DFT results

compound & symmetry & system & method & remark & result & expt. \\
\hline
Mg5ZnO6 & C2/m & - & r²SCAN & - & shear modulus G 122 GPa; tensile modulus 295 GPa & - \\
tetragonal Ga2SiS & I-42d & - & r²SCAN & - & ρ_calc 3.85 g/cm^3; decomposition energy ΔE_d (compound minus competing phases) 51 meV per atom; cohesive energy per atom 3.66 eV per atom & - \\
orthorhombic Sc3P2 & Pnma & - & r2SCAN+rVV10 & - & ρ_calc 3.48 g/cm^3; decomposition energy ΔE_d (compound minus competing phases) -22 meV per atom; cohesive energy per atom 5.39 eV per atom; DOS at E_F 0.51 per eV per atom & - \\
cubic AlBi12O20 & I23 & (301) surface plane & r2SCAN+rVV10 & - & VBM depth below vacuum 5.3 eV & - \\
orthorhombic TiCaO3 & - & gap: G0W0, wavelength: 193, period: 100, width: 30, height: 150 & r2SCAN with the gap of G₀W₀@r2SCAN, with independent particles & - & film n at 193 nm 2.32; film extinction coefficient at 193 nm 1.75 & - \\
orthorhombic TiGeSi & Cmcm & - & r²SCAN & - & enthalpy of formation -0.5 eV per atom & - \\
CrAsS3 & C2/m & element: Cr & r2SCAN+U+V & - & average linear-response Hubbard U (r2SCAN) 6.07 eV; average intersite interaction V with the ligands from r2SCAN linear-response theory 0.57 eV & - \\
rhombohedral PbTiB2O6 & R-3 & (0001) surface plane & r²SCAN & may be polar & surface energy γ 1.6 J/m2 & - \\
orthorhombic AlNi2Sc6 & Immm & - & r²SCAN & - & total magnetic moment per atom 0.0 Bohr magnetons per atom & - \\
orthorhombic Mg4Te3S & Pmm2 & - & r2SCAN+rVV10 & - & ρ_calc 3.51 g/cm^3; decomposition energy ΔE_d (compound minus competing phases) 44 meV per atom; cohesive energy per atom 3.38 eV per atom & - \\
trigonal SnFe5 & P-3m1 & - & GGA-PBEsol & - & shear modulus G 68 GPa; tensile modulus 180 GPa & - \\
TbMn4Si2 & P42/mnm & (211) surface & r²SCAN & - & surface energy γ 1.6 J/m2 & - \\
cubic Cu2O & Pn-3m & - & r²SCAN & - & ρ_calc 6.21 g/cm^3; decomposition energy ΔE_d (compound minus competing phases) 27 meV per atom; cohesive energy per atom 4.03 eV per atom & density 6 g/cm³ (cubic, 298 K), cohesive energy 3.8 eV per atom (heat of atomization of crystalline solid) \\
Cd3SbBr2Cl & Pm & - & r2SCAN+rVV10 & - & enthalpy of formation -0.7 eV per atom & - \\
monoclinic CuLaTeS & P2_1/c & - & HSE06 & - & calculated energy band gap 1.0 eV & - \\
monoclinic Y4CN & C2/m & spin-orbit: if heavy & phonons alone in r2SCAN, at 300 K & - & resistivity due to electron-phonon scattering at 300 K 42.44 μΩ·cm; r2SCAN electron mean free path at 300 K, including any spin-orbit correction 5.7 nm & - \\